Crystal	Symmetry	Case	Method	Result
TiNi (nickel titanium)	R3̄m	at p = 9 GPa	PBE	average DOS within approximately ±0.2 eV of the Fermi level 1.157 states/eV per atom; average band velocity magnitude at EF 3.124 10⁵ m/s
Ta4VC5	C2/m	at 3 GPa	r2SCAN	average DOS within approximately ±0.2 eV of the Fermi level 0.327 states/eV per atom